Calculated properties

- alpha-germanium telluride(112̄0) surface [R3m, #160], 10.4 Å film: HSE06@PBE electron affinity χ 4.0 eV; vs observed: GeTe (R3m): electron affinity 4.2 eV (2e+20 carriers per cm³, from Al-Al2O3-GeTe junction, tunnelling)
- Cd3S2Se [P3m1], (11-20) surface, 6.4 Å film: LDA electron affinity χ 4.5 eV
- zinc-blende scandium nitride(110) surface, 8.6 Å film: HSE electron affinity χ 1.8 eV
- hexagonal diamond Si [P63/mmc], (11-20) surface, 9.6 Å film, hydrogen-capped: WC electron affinity χ 3.5 eV